* tetragonal BaMgAgBi$_{2}$ [I$\bar{4}$m2]: r2SCAN+rVV10 mean imaginary part of the interband dielectric function from 800 to 2500 nm 12
* tetragonal ordered LaZn$_{2}$In$_{0.5}$Al$_{1.5}$ [P$\bar{4}$m2]: r2SCAN meta-GGA mean imaginary part of the interband dielectric function from 800 to 2500 nm 26
* tetragonal NiPtO$_{4}$ [I4$_{1}$md]: r2SCAN+U mean imaginary part of the interband dielectric function from 800 to 2500 nm 17
* La4Ag3Sb8 [I-42m]: r2SCAN+rVV10 mean imaginary part of the interband dielectric function from 800 to 2500 nm 17
* tetragonal W$_{2}$RuB$_{2}$ [P4/mnc]: r2SCAN meta-GGA mean imaginary part of the interband dielectric function from 800 to 2500 nm 58
* rhombohedral La$_{4}$Rh$_{3}$ [R$\bar{3}$m]: r2SCAN meta-GGA mean imaginary part of the interband dielectric function from 800 to 2500 nm 34
* hexagonal SrCu$_{3}$Au$_{2}$ [P6/mmm]: r2SCAN meta-GGA mean imaginary part of the interband dielectric function from 800 to 2500 nm 26
* tetragonal La$_{2}$Ir$_{3}$ZnSb$_{4}$ [P$\bar{4}$m2]: r2SCAN meta-GGA mean imaginary part of the interband dielectric function from 800 to 2500 nm 23
* tetragonal CaPtAs [I4$_{1}$md]: r2SCAN meta-GGA mean imaginary part of the interband dielectric function from 800 to 2500 nm 18
* orthorhombic Ba$_{2}$Pd$_{3}$P [Pmm2]: r2SCAN meta-GGA mean imaginary part of the interband dielectric function from 800 to 2500 nm 19
* MgGaAlGe [R3m]: r2SCAN meta-GGA mean imaginary part of the interband dielectric function from 800 to 2500 nm 5.6
* tetragonal Ca$_{2}$La$_{4}$Sb$_{3}$O$_{2}$ [I4/mmm]: r2SCAN+rVV10 mean imaginary part of the interband dielectric function from 800 to 2500 nm 12
* YRuGe2 [Immm]: r2SCAN meta-GGA mean imaginary part of the interband dielectric function from 800 to 2500 nm 28
* orthorhombic Hf$_{2}$ZrPd$_{4}$Si$_{4}$ [Immm]: r2SCAN meta-GGA mean imaginary part of the interband dielectric function from 800 to 2500 nm 33
* orthorhombic Nb$_{3}$SiB [Cmcm]: r2SCAN meta-GGA mean imaginary part of the interband dielectric function from 800 to 2500 nm 40
* monoclinic Ca$_{2}$RhGe$_{2}$ [C2/m]: r2SCAN meta-GGA mean imaginary part of the interband dielectric function from 800 to 2500 nm 20
* tetragonal TaRuCu$_{2}$ [I4/mmm]: r2SCAN meta-GGA mean imaginary part of the interband dielectric function from 800 to 2500 nm 25
* Nb5As3 [Pnma]: r2SCAN meta-GGA mean imaginary part of the interband dielectric function from 800 to 2500 nm 50
* orthorhombic Pd$_{6}$Cu$_{5}$P [Immm]: r2SCAN meta-GGA mean imaginary part of the interband dielectric function from 800 to 2500 nm 40
* tetragonal BaAuAl$_{2}$Ge [I4mm]: r2SCAN meta-GGA mean imaginary part of the interband dielectric function from 800 to 2500 nm 27
* trigonal Ti$_{5}$Mn$_{4}$ [P$\bar{3}$m1]: r2SCAN meta-GGA mean imaginary part of the interband dielectric function from 800 to 2500 nm 41
* tetragonal Hf$_{2}$Ni$_{2}$Ir$_{4}$B [I4/mmm]: r2SCAN meta-GGA mean imaginary part of the interband dielectric function from 800 to 2500 nm 27
* monoclinic Y$_{4}$GaTe$_{2}$S [P2/m]: r2SCAN+rVV10 mean imaginary part of the interband dielectric function from 800 to 2500 nm 14
* Y2SiB3 [Fmmm]: r2SCAN meta-GGA mean imaginary part of the interband dielectric function from 800 to 2500 nm 8.0